K5AuP2 (P63/mmc) / r2SCAN+rVV10 / minimum optical phonon frequency at q = 0 -8 cm⁻¹ / maximum zone-center phonon frequency with LO-TO splitting 326 cm⁻¹
ThPb2Ge2O8 (R-3m) / r2SCAN+rVV10 / minimum optical phonon frequency at q = 0 -137 cm⁻¹ / maximum zone-center phonon frequency with LO-TO splitting 892 cm⁻¹